Calculated properties

Within LDA against the same mixture, ordered Ba₀.₅Sr₀.₅S (R3̄m) (compare: mixture) is found to have an energy above the competing phase assemblage in the local-density approximation of 12 meV per atom.